Simulation summary

formula, case, theory, remark, energy of the substitutional Ru above the most stable state of Ru there [eV]
Ru diffusion along the Si-terminated 3C-SiC(111)/Cu(111) coincidence interface, "surface cell ratio 13:9, misorientation 13.9°, ε1 = -1.4% and ε2 = -1.4% in SiC", RPBE, the same calculation in r2SCAN missed its lab check; an idealized interface, 0.00